Formula & Space group & Case & Theory & Result \\
\hline
Br3 Lu1 Sb1 & P-3 & H interstitial defect (H_i) & the study of a defect (r2SCAN+rVV10, against HSE06's band edges) & defect's formation energy in mid-gap, under the growth that favours it 1.04 eV \\
Ag2 As3 Li4 Na3 & Cc & H interstitial defect (H_i) & the study of a defect (r2SCAN+rVV10, against HSE06's band edges) & defect's formation energy in mid-gap, under the growth that favours it 1.68 eV \\
As1 Dy1 O1 Zn1 & P6_3mc & H interstitial defect (H_i) & the study of a defect (r2SCAN, against HSE06's band edges) & defect's formation energy in mid-gap, under the growth that favours it 0.34 eV \\
CdZn2Be2S5 & P1 & P on S's site & the study of a defect (r2SCAN+rVV10, against HSE06's band edges, with one trapped carrier's self-interaction removed) & defect's formation energy in mid-gap, under the growth that favours it 0.75 eV \\
Ag2 Be1 Ge1 S4 & Pc & Ga-on-Ge substitution (Ga_Ge) & the study of a defect (r2SCAN, against HSE06's band edges) & defect's formation energy in mid-gap, under the growth that favours it 0.13 eV \\
O14 Pt4 Sm3 Y1 & R-3m & Ca-on-Sm substitution (Ca_Sm) & the study of a defect (r2SCAN+rVV10, against HSE06's band edges) & defect's formation energy in mid-gap, under the growth that favours it -0.15 eV \\
Ag1 Be1 Ga1 Te3 & Cc & H interstitial defect (H_i) & the study of a defect (r2SCAN+rVV10, against HSE06's band edges) & defect's formation energy in mid-gap, under the growth that favours it 1.34 eV \\
ordered In0.5Al0.5P & Pna2_1 & Si-on-P substitution (Si_P) & the study of a defect (r2SCAN, against HSE06's band edges) & defect's formation energy in mid-gap, under the growth that favours it 1.19 eV \\
Mg1 O3 Si1 & Pbca & Cl interstitial defect (Cl_i) & the study of a defect (r2SCAN, against HSE06's band edges) & defect's formation energy in mid-gap, under the growth that favours it 4.97 eV; mid-gap cost of interstitial Cl from its element 3.77 eV \\
Sr3Al2O5Te & P4/mmm & interstitial H & the study of a defect (r2SCAN, against HSE06's band edges) & defect's formation energy in mid-gap, under the growth that favours it 1.00 eV \\
Hg1 O3 Ti1 & P2_1/c & O monovacancy (V_O) & the study of a defect (r2SCAN, against HSE06's band edges) & defect's formation energy in mid-gap, under the growth that favours it 0.99 eV \\
As2 O7 Zn2 & C2/c & H interstitial defect (H_i) & the study of a defect (r2SCAN, against HSE06's band edges) & defect's formation energy in mid-gap, under the growth that favours it 0.32 eV \\
Ca3 Cd1 O4 & Pm-3m & Na-on-Ca substitution (Na_Ca) & the study of a defect (r2SCAN, against HSE06's band edges) & defect's formation energy in mid-gap, under the growth that favours it -0.20 eV \\
Al2HfO5 & Pbam & interstitial Cu & the study of a defect (r2SCAN, against HSE06's band edges) & defect's formation energy in mid-gap, under the growth that favours it 2.77 eV; mid-gap cost of interstitial Cu from its element 2.77 eV \\
S1 Se8 & C2 & H interstitial defect (H_i) & the study of a defect (r2SCAN+rVV10, against HSE06's band edges) & defect's formation energy in mid-gap, under the growth that favours it 1.64 eV \\
Ga5 Na1 O8 & P4_332 & H interstitial defect (H_i) & the study of a defect (r2SCAN, against HSE06's band edges) & defect's formation energy in mid-gap, under the growth that favours it 0.33 eV \\
Te3 Tm2 & Fddd & H interstitial defect (H_i) & the study of a defect (r2SCAN, against HSE06's band edges) & defect's formation energy in mid-gap, under the growth that favours it 1.79 eV; formation energy of interstitial H⁺ at the valence-band top 1.18 eV \\
Be4 Po1 Se3 & Pmm2 & H interstitial defect (H_i) & the study of a defect (r2SCAN+rVV10, against HSE06's band edges) & defect's formation energy in mid-gap, under the growth that favours it 1.52 eV \\
La1 Rb1 Te3 Zn1 & Cmcm & Li-on-Zn substitution (Li_Zn) & the study of a defect (r2SCAN, against HSE06's band edges, with one trapped carrier's self-interaction removed) & defect's formation energy in mid-gap, under the growth that favours it -0.12 eV; peak energy of the acceptor's emission 1.36 eV \\
Ag1 Al1 Cd1 Mg1 S4 & I-4 & Pd-on-Ag substitution (Pd_Ag) & the study of a defect (r2SCAN+rVV10, against HSE06's band edges) & defect's formation energy in mid-gap, under the growth that favours it 1.31 eV \\
Ag2 Ba1 Si1 Te4 & I222 & H interstitial defect (H_i) & the study of a defect (r2SCAN+rVV10, against HSE06's band edges) & defect's formation energy in mid-gap, under the growth that favours it 1.15 eV \\
ZnAl2SeS3 & Pnma & P on S's site & the study of a defect (r2SCAN+rVV10, against HSE06's band edges, with one trapped carrier's self-interaction removed) & defect's formation energy in mid-gap, under the growth that favours it -0.15 eV \\
In3Si4S3 & P-3m1 & interstitial H & the study of a defect (r2SCAN+rVV10, against HSE06's band edges) & defect's formation energy in mid-gap, under the growth that favours it 1.34 eV \\
I2 Sn2 Te1 & Pnma & H interstitial defect (H_i) & the study of a defect (r2SCAN+rVV10, against HSE06's band edges) & defect's formation energy in mid-gap, under the growth that favours it 1.22 eV \\
Cu2BeSiTe4 & Pmn21 & interstitial H & the study of a defect (r2SCAN+rVV10, against HSE06's band edges) & defect's formation energy in mid-gap, under the growth that favours it 1.41 eV \\
ordered In0.5Al0.5S & P6_3mc & Cd-on-In substitution (Cd_In) & the study of a defect (r2SCAN+rVV10, against HSE06's band edges) & defect's formation energy in mid-gap, under the growth that favours it 1.16 eV \\
La1 O1 Se1 & I4/mmm & H interstitial defect (H_i) & the study of a defect (r2SCAN, against HSE06's band edges) & defect's formation energy in mid-gap, under the growth that favours it 1.29 eV \\
Bi2 Cd3 I12 & P-31m & Tl-on-Cd substitution (Tl_Cd) & the study of a defect (r2SCAN+rVV10, against HSE06's band edges, with one trapped carrier's self-interaction removed) & defect's formation energy in mid-gap, under the growth that favours it 0.88 eV \\
ordered In0.5Al0.5Sb0.125As0.875 & P222_1 & H interstitial defect (H_i) & the study of a defect (r2SCAN+rVV10, against HSE06's band edges) & defect's formation energy in mid-gap, under the growth that favours it 1.85 eV \\
Al1 Mg1 Sb1 Te1 & Pca2_1 & Zn-on-Al substitution (Zn_Al) & the study of a defect (r2SCAN+rVV10, against HSE06's band edges, with one trapped carrier's self-interaction removed) & defect's formation energy in mid-gap, under the growth that favours it -0.02 eV \\
Cs2AgScI6 & I4/m & interstitial H & the study of a defect (r2SCAN, against HSE06's band edges) & defect's formation energy in mid-gap, under the growth that favours it 1.93 eV \\
I1 Mg1 P1 Sr1 & P3m1 & Rb-on-Sr substitution (Rb_Sr) & the study of a defect (r2SCAN, against HSE06's band edges, with one trapped carrier's self-interaction removed) & defect's formation energy in mid-gap, under the growth that favours it 1.32 eV \\